{"compound": "Tl2NiF6", "space_group": "#225", "method": "HSE06", "calculated Eg [eV]": 2.3}
{"compound": "FePdF5", "space_group": "#52", "method": "HSE06", "calculated Eg [eV]": 3.9}
{"compound": "CsTl4Sr2I9", "space_group": "#8", "method": "HSE06", "calculated Eg [eV]": 3.0}
{"compound": "Cs2ThCl6", "space_group": "#225", "method": "r²SCAN0", "calculated Eg [eV]": 7.6}
{"compound": "Ba2CaGe2O7", "space_group": "P-421m", "method": "r²SCANh", "calculated Eg [eV]": 5.0}
{"compound": "InCrBr3", "space_group": "#15", "method": "r²SCAN+rVV10", "calculated Eg [eV]": 1.0}
{"compound": "TaI4", "space_group": "#36", "method": "HSE06", "calculated Eg [eV]": 1.2}
{"compound": "K3Ba3Bi2Sb", "space_group": "#44", "method": "r²SCAN", "calculated Eg [eV]": 1.3}
{"compound": "Pd5Br2Cl8", "space_group": "#2", "method": "HSE06", "calculated Eg [eV]": 2.0}
{"compound": "GeSbH4Cl3", "space_group": "#1", "method": "HSE06+D3", "calculated Eg [eV]": 3.1}
{"compound": "NbSeI3", "space_group": "#13", "method": "HSE06", "calculated Eg [eV]": 1.5}
{"compound": "LiSr4B3N6", "space_group": "#229", "method": "HSE06", "calculated Eg [eV]": 3.2}